DFT results

formula & symmetry & system & functional & D(E) averaged from about 0.2 eV below to about 0.2 eV above E_F [states/eV per atom] \\
\hline
trigonal InScNAs & #156 & on the lattice of InGaNAs & SCAN & 0.296 \\